Calculated properties

| compound | case | theory | remark | shortest bond from adsorbate H to surface Ti [Å] |
|---|---|---|---|---|
| H(ads) on bare Ti(0001), atomic adsorption | surface concentration 0.84E14 cm-2 | RPBE | the slab's magnetism is unchecked | 2.00 |